Calculated properties

Formula & System & Method & Remark & ⟨ICOHP⟩ of intact Si–Co back bonds, before modification, surface Si sites taking up 1 added H [eV] & Post-modification mean ICOHP of surviving back bonds to Co at surface Si bonded to 1 added H [eV] \\
\hline
initially bare CoSi2(111), ending in a Si-Co-Si trilayer, after adsorbing 0.9 H per nm² & surface unit cell of 1.10 nm² & r2SCAN+rVV10 & from a provisional projection & -2.43 & -2.28 \\